Computed values

Q: What does DD-PBE0 on HSE06 geometries give for a Ge_Si-Fe_i pair in diamond cubic silicon (charge +1, spin 3/2, about Cs symmetry, nucleus: Fe with 9 Si at 2.41 to 2.79 Å and 1 Ge at 2.83 Å, part of the defect and with the most spin)?
A: The ∫(ρ↑ − ρ↓) dV over the atom's Voronoi cell is 2.533 electrons.

Q: What does r2SCAN on HSE06 geometries give for C on Si's site next to a vacancy of O in alpha-quartz SiO2 in P3221 (charge -1, spin 1/2, about C1 symmetry, nucleus: Si with 4 O at 1.60 to 1.64 Å, 2.78 Å from the atom with the most spin)?
A: The ∫(ρ↑ − ρ↓) dV over the atom's Voronoi cell is 0.016 electrons.

Task: estimate the PBEsol on HSE06 geometries result for a Mn_Si center in 4H-silicon carbide (4H polytype, charge -1, spin 2, on the quasi-cubic site of Si, about Cs symmetry, nucleus: Si with 4 C at 1.83 to 1.90 Å, 3.09 Å from the atom with the most spin, mean of 2 alike, the higher in isotropic coupling's size of 2 such).
Answer: ∫(ρ↑ − ρ↓) dV over the atom's Voronoi cell 0.030 electrons

Task: estimate the r2SCAN on HSE06 geometries result for La on Hf's site in monoclinic HfO2 in P21/c (charge +1, spin 1, about C1 symmetry, nucleus: Hf with 7 O at 2.02 to 2.45 Å, 2.05 Å from the atom with the most spin) (remark: a lower, rearranged state exists).
Answer: ∫(ρ↑ − ρ↓) dV over the atom's Voronoi cell -0.012 electrons

Task: estimate the PBEsol on HSE06 geometries result for a Ta_Si center in beta-silicon nitride in P6_3/m, No. 176 (charge 0, spin 1/2, about Cs symmetry, nucleus: Ta with 5 N at 1.94 to 2.73 Å, part of the defect and with the most spin).
Answer: ∫(ρ↑ − ρ↓) dV over the atom's Voronoi cell 0.550 electrons